ωB97X-D3(BJ) predicts that the gas-phase abstraction Ru(cod)(CO)3 + O → Ru(cyclo[CH2CH2CHCHCH2CHCHCH])(CO)3 + OH (cod: 1,5-cyclooctadiene) has a first product's Hirshfeld charge on ruthenium of 0.29 e, an O-H bond length in the second product (bond formed by the reaction) of 0.98 angstrom, a MBO of the newly formed O–H bond in product 2 of 0.99 and a Hirshfeld (stockholder) charge on the second product's O atom of -0.17 e.